1. Mg(0001)/AlInP2(112) [zincblende (110)]: r²SCAN+rVV10 with HSE06 band edges (remark: this method failed a lab check: a barrier's change between two metals on one substrate) n-SBH 0.848 eV, p-SBH 1.34 eV